Simulation summary

Al₄AuCo₃ in P3m1, #156 was studied in HSE06, where its mean density of states in a window of roughly ±0.2 eV centred on E_F equals 0.247 states/eV per atom, its spin polarization around the Fermi energy equals 33.38 % and its largest atomic spin magnetic moment equals 2.025 μB.